DFT results

Task: estimate the r2SCAN result for monoclinic AuCdAlTe3 [Cm, no. 8] (remark: doubtful).
Answer: hole mass (harmonic mean over directions) 0.124 m_e

Task: estimate the r2SCAN result for NaPbSeCl [R3m].
Answer: hole mass (harmonic mean over directions) 0.901 m_e

Q: What does LDA give for AuAlS2 [R-3m]?
A: The hole mass (harmonic mean over directions) is 0.595 m_e.

Task: estimate the rVV10 result for monoclinic As2OSe2 [C2/m, no. 12] (remark: doubtful).
Answer: hole mass (harmonic mean over directions) 0.692 m_e

Task: estimate the rVV10 result for rhombohedral Sc2CF2 [R-3m, no. 166] (remark: doubtful).
Answer: hole mass (harmonic mean over directions) 1.069 m_e

Task: estimate the PBEsol result for orthorhombic Zr2TiPt3GeSi2 [Imm2, no. 44].
Answer: hole mass (harmonic mean over directions) 0.545 m_e, shear modulus (Hill average) 67.97 GPa, Young's modulus (Hill average) 179.6 GPa, highest zone-centre vibration of the computed cell 335.1 cm⁻¹, energy of mixing from Ti3Pt3GeSi2 and Zr3Pt3GeSi2 in the Imm2 structure 8.385 meV/atom and Poisson's ratio (Hill average) 0.321

Task: estimate the WC result for monoclinic ordered ZnS0.8Se0.2 [Cm, no. 8].
Answer: hole mass (harmonic mean over directions) 0.364 m_e

Q: What does r2SCAN give for rhombohedral Li2TlBiBr6 [R-3, no. 148]?
A: The hole mass (harmonic mean over directions) is 0.742 m_e.